Q: What does r²SCAN+rVV10 give for the (110) surface plane of BiGaPt2Zr2 [I-42d] (11.2 Å slab)?
A: The ionization potential (IP) is 4.04 eV.

Task: estimate the DFT (LDA) result for the (001) surface plane of Ge2NaO6Sc pyroxene (10.7 Å slab).
Answer: ionization potential (IP) 5.97 eV

Q: What does DFT-PBEsol give for the (11-20) surface of GaAlNP [P3m1] (7.0 Å film)?
A: The ionization potential (IP) is 5.35 eV.

Task: estimate the DFT (LDA) result for a 2D sheet of NiSe2 (nickel diselenide).
Answer: ionization potential (IP) 5.16 eV

Task: estimate the DFT-PBEsol result for the (110) surface plane of Cu2F6La [C2/m] (14.7 Å slab) (remark: doubtful: this method may have relaxed the cell to another structure than the given one).
Answer: ionization potential (IP) 5.31 eV

Task: estimate the mBEEF result for the (010) surface plane of Ag2GeTe3 [Cc] (20.0 Å slab).
Answer: ionization potential (IP) 5.20 eV

Q: What does HSEsol give for a 2D sheet of Mo3S5Te (remark: doubtful)?
A: The ionization potential (IP) is 5.67 eV.

Task: estimate the DFT-r2SCAN result for a sheet of MnPt2Se6.
Answer: ionization potential (IP) 5.70 eV

Task: estimate the DFT-r2SCAN result for the (001) surface plane of scheelite rubidium perrhenate (9.7 Å slab).
Answer: ionization potential (IP) 7.86 eV

Task: estimate the DFT-HSE06 result for the (100) surface plane of RbCaF3 (rubidium calcium fluoride) [P4/mbm] (12.5 Å slab).
Answer: ionization potential (IP) 8.71 eV

Task: estimate the DFT-r2SCAN result for the (010) surface plane of CdHgSe2 [Cm] (10.8 Å slab).
Answer: ionization potential (IP) 5.70 eV

Q: What does HSEsol give for the (100) surface plane of Hg2MgTe5Zn2 [I-4m2] (6.7 Å slab)?
A: The ionization potential (IP) is 5.46 eV.

Q: What does mBEEF give for a (110) surface slab of Cl3FrTl (≈8-Å-thick layer)?
A: The ionization potential (IP) is 6.85 eV.

Q: What does DFT-r2SCAN give for the (010) surface of SrMgZn2F8 [Cmmm] (3.5 Å film)?
A: The ionization potential (IP) is 6.98 eV.

Q: What does r²SCAN+D3(BJ)-ATM give for the (010) surface plane of CaP4 [P21/c] (12.9 Å slab)?
A: The ionization potential (IP) is 4.53 eV.

Task: estimate the DFT-PBEsol result for the (11-20) surface plane of Ba4BrHN2 [R-3m] (4.0 Å slab).
Answer: ionization potential (IP) 2.27 eV